First-principles data

## non-crystalline InGaZnO4, Zn atom (neighbours O at 1.88, 1.91, 1.98 and 2.22 Å; nearest metal Zn at 2.93 Å; 3.91 Å from the defect) at interstitial H (charge +1; as a hydroxyl; nearest metals Zn at 2.5 Å, Ga at 2.5 Å, In at 2.6 Å, Zn at 2.6 Å and In at 2.9 Å)
r2SCAN meta-GGA results
remark: such values missed their lab check; a learned potential made the glass; includes a lasting rearrangement of the glass
⁶⁷Zn quadrupole coupling C_Q (eQV_zz/h): 35.2 MHz
EFG asymmetry parameter η: 0.48